First-principles data

Q: What does PBE give for InGaAlP3 in P3m1, no. 156?
A: The density is 3.722 g/cm³, the mean distance to the nearest neighbour is 2.414 Å, the lattice constant a is 3.986 Å, the lattice constant c is 19.74 Å and the mean distance from the P site to its 4 nearest neighbours is 2.452 Å.

Task: estimate the PBE0 result for Hg2STe in P3m1, no. 156 (under uniaxial strain of +2% in the [0001] direction) (remark: doubtful: the run may have ended in a false, metastable or unconverged electronic or spin state).
Answer: calculated band gap 0.5 eV